- wurtzite aluminium nitride, oxygen at the nitrogen position neighboring sulfur at the nitrogen position (ON–SN), most stable configuration of each charge state: hybrid DFT (HSE06) (remark: the pair may not be bound; its two charges lie on unlike sites or axes; not checked against measurements) (2+/0) transition level above the valence band 4.31 eV, pressure coefficient of the energy separation from the VBM up to the (+2/0) level 17 meV/GPa, pressure coefficient of EC − ε(+2/0) 27 meV/GPa
- α-quartz silicon(IV) oxide, carbon at the silicon position neighboring a lithium interstitial defect (C_Si–Liᵢ), most stable configuration of each charge state: hybrid DFT (HSE06) (remark: not checked against measurements) (1+/0) donor level above the valence band 5.50 eV, pressure coefficient of the energy separation from the VBM up to the (+1/0) level 203 meV/GPa, pressure coefficient of EC − ε(+1/0) -98 meV/GPa
- alpha-aluminium oxide (No. 167), copper interstitial defect (Cuᵢ), spin magnetic moments of 1 and 0 μB in charge states 0 and -1, respectively, metastable in charge state -1: DD-r2SCAN (remark: one charge is never the lowest (negative U)) (0/1−) acceptor level above the valence band 8.73 eV, (0/1−) acceptor level below the conduction band 1.42 eV